InGaZnO₄ [P2/m], defect pair of W replacing In and the Zn vacancy, ordered cation arrangement, at the In site with 6 O nearest neighbours, mean distance 2.19 Å, net magnetization 1 μB in charge state +2 and 0 μB in charge state +1 | HISS (remark: such barriers missed their lab check, and real ones can be far lower) | classical barrier to electron trapping by the defect in charge state +2, from configuration-coordinate curves: 0.51 eV | electron capture barrier from Marcus theory (initial charge state +2): 0.39 eV | height of the crossing point above the initial-state minimum in the configuration coordinate diagram, hole capture at q = +1: 0.05 eV | hole capture barrier from Marcus theory (initial charge state +1): 0.05 eV